Simulation summary

monoclinic PtVB₅As₂P₄O₂₆ [P2] | DFT (r2SCAN) | energy of formation -2.12 eV/atom
hexagonal Mg₂NiAl₃ [P6₃/mmc] | DFT (PBEsol) | energy of formation -0.24 eV/atom